DFT results

| Formula | Symmetry | Case | Theory | Remark | Result |
|---|---|---|---|---|---|
| Ga2Zn2O5 | P-3m1 | - | r²SCAN+rVV10 | - | formation energy -1.82 eV per atom |
| Ti2TaAl | P4/mmm | - | RPA@r²SCAN | - | formation energy -0.20 eV per atom |
| Sb2O3 | P63mc | at 12 GPa | DFT (PBEsol) | - | hole mass (harmonic mean over directions) 0.665 m_e |
| ordered Ni3Si0.5Ge0.5 | R-3m | +1% uniaxial strain along [0001] | DFT (PBEsol) | - | density of states within about 0.4 eV of the Fermi level 0.660 states/eV per atom; energy relative to the unstrained cell 0.983 meV/atom; uniaxial stress, positive in tension 3.234 GPa |
| NiAgIn4 | P4/mmm | - | r²SCAN+rVV10 | doubtful: it includes the strain energy of another functional's geometry | formation energy -0.12 eV per atom |
| C9H7N5 | P-1 | - | DD-r²SCANH | - | calculated band gap 6.43 eV |
| Ti3S2SeTe3 | R3 | - | rev-vdW-DF2 | - | formation energy -1.06 eV per atom |
| Y4Al5Zn | Amm2 | -0.5% uniaxial strain along [100] | MACE-MPA-0 (machine-learned potential) | - | volume 22.0 Å³ per atom |